Calculated properties

Q: What does PET-MAD-S 1.6 (machine-learned potential) give for cubic CsPo (F-43m)?
A: The cell volume per atom is 98.5 Å³ per atom.

Task: estimate the r²SCAN+rVV10 result for tetragonal intermetallic PdPt4Ni3 (I4/mmm).
Answer: formation enthalpy -0.11 eV/atom

Q: What does MS-B86bl give for monoclinic GaS3Sb3Te3 (Pm) (-1% strain applied along the [010] axis)?
A: The reflectivity at 589 nm is 54.82 %, the real part of the complex refractive index at 589 nm is 4.548, the imaginary part of the refractive index at 589 nm is 3.080, the real part of the complex refractive index at 193 nm is 1.243 and the imaginary part of the refractive index at 193 nm is 1.757.

Q: What does DFT-HSE06 give for trigonal ordered Hf0.5Zr0.5S0.25Se1.75 (P3m1)?
A: The calculated min. direct gap is 1.865 eV.